Computed values

bare cubic TaN(100), distorted, surface Ta atom (bonded to 5 N, and to Cl of the adsorbate; 0.5 Å below the adsorbate-free surface's top heavy atom; one of 2 alike) beside reacted SOCl2 (split into OS (on Ta) and 2 × Cl (on Ta)), coverage 0.65 per nm² by r2SCAN ΔSCF on r2SCAN+rVV10 geometries (remark: its lab check passed, but had no case like this; the thin slab distorts; the surface is metastable, as it has a lower form; the slab is probably too thin, so it may be 0.4 eV off; other products may be lower) => Ta 4f7/2 binding energy shift relative to the substrate peak 0.10 eV, ΔBE_initial(Ta 4f7/2) vs. substrate peak 0.01 eV, Ta 4f7/2 final-state shift vs. the substrate line 0.09 eV